Computed values

crystal & symmetry & case & theory & remark & result \\
\hline
AgZn$_{2}$InS$_{4}$ & #121 & Al$_{Zn}$ defect & DD-RSH-CAM & - & transition level above valence band (+1/0) 2.72 eV; transition level below conduction band (+1/0) 0.03 eV \\
SrGa$_{2}$O$_{4}$ & #4 & Ga$_{Sr}$ defect & hybrid DFT (HSE06) & - & transition level above valence band (+1/0) 3.46 eV; transition level below conduction band (+1/0) 1.35 eV; transition level above valence band (0/-1) 3.60 eV; transition level below conduction band (0/-1) 1.21 eV \\
rhombohedral WS$_{2}$ & - & Nb$_{W}$ defect & DD-RSH-CAM & - & transition level above valence band (0/-1) 0.09 eV; transition level below conduction band (0/-1) 1.54 eV \\
4H-SiC & - & Ta$_{i}$ defect & DD-RSH-CAM & - & transition level above valence band (+2/+1) 1.80 eV; transition level below conduction band (+2/+1) 1.56 eV; transition level above valence band (+1/0) 2.47 eV; transition level below conduction band (+1/0) 0.89 eV; transition level above valence band (0/-1) 2.87 eV; transition level below conduction band (0/-1) 0.49 eV \\
WSeS & #187 & V$_{S}$ defect & DD-RSH-CAM & - & transition level above valence band (0/-1) 1.00 eV; transition level below conduction band (0/-1) 0.25 eV \\
CaBiO(CO$_{3}$)F & #54 & V$_{O}$ defect, 4d site at (0.25, 0, 0.0) & DD-RSH-CAM & further charges may be stable; The perfect crystal gains by a distortion that a defect or a carrier set off in another calculation, so it is probably unstable at 0 K, and these numbers are for the undistorted form & transition level above valence band (+2/0) 3.94 eV; transition level below conduction band (+2/0) 1.65 eV \\
AgHg$_{2}$BS$_{4}$ & #31 & F$_{S}$ defect, Wyckoff 4b, (x, y, z) = (0.21, 0.68, 0.58) & r2SCAN with HSE06 band edges & - & transition level above valence band (+1/-1) 1.12 eV; transition level below conduction band (+1/-1) 0.52 eV \\
SrHg$_{2}$O$_{2}$Cl$_{2}$ & #14 & V$_{Sr}$ defect & hybrid DFT (HSE06) & - & transition level above valence band (0/-2) 1.44 eV; transition level below conduction band (0/-2) 1.64 eV \\
MgAu2F8 & P21/c & O on F's site, site 4e at 0.07 0.1 0.19 & r2SCAN with HSE06 band edges & - & transition level above valence band (+1/0) 0.06 eV; transition level below conduction band (+1/0) 4.12 eV; transition level above valence band (0/-1) 3.57 eV; transition level below conduction band (0/-1) 0.61 eV \\
Ca$_{2}$Bi$_{2}$Se$_{5}$ & #164 & Li$_{Ca}$ defect & hybrid DFT (HSE06) & - & transition level above valence band (0/-1) 0.01 eV; transition level below conduction band (0/-1) 1.43 eV \\
double perovskite Ba$_{2}$DySbO$_{6}$ & - & W$_{Sb}$ defect & hybrid DFT (HSE06) & 4f levels left out & transition level above valence band (+1/0) 3.74 eV; transition level below conduction band (+1/0) 1.90 eV; transition level above valence band (0/-1) 4.33 eV; transition level below conduction band (0/-1) 1.30 eV; transition level above valence band (-1/-2) 4.88 eV; transition level below conduction band (-1/-2) 0.76 eV \\
BaCa(CO3)2 & P321 & N on O's site, site 6g at 0.19 0.51 0.64 & r2SCAN with HSE06 band edges & further charges may be stable & transition level above valence band (0/-1) 2.67 eV; transition level below conduction band (0/-1) 3.43 eV \\
rocksalt BaTe & #225 & H$_{i}$ defect & hybrid DFT (HSE06) & - & transition level above valence band (+1/-1) 1.29 eV; transition level below conduction band (+1/-1) 1.01 eV \\
KLi2AsSe4 & I-42m & Ba on K's site & hybrid DFT (HSE06) & further charges may be stable & transition level above valence band (+1/0) 1.67 eV; transition level below conduction band (+1/0) 0.12 eV \\
YAgMgF6 & P42nm & Zr on Y's site & hybrid DFT (HSE06) & - & transition level above valence band (+1/0) 4.10 eV; transition level below conduction band (+1/0) 0.83 eV; transition level above valence band (0/-1) 4.65 eV; transition level below conduction band (0/-1) 0.28 eV \\
C-type Sc$_{2}$O$_{3}$ & - & V$_{Sc}$-V$_{O}$ pair & PBE0 & the host may rearrange around v_O–v_Sc(+2) & transition level above valence band (+2/-1) 1.77 eV \\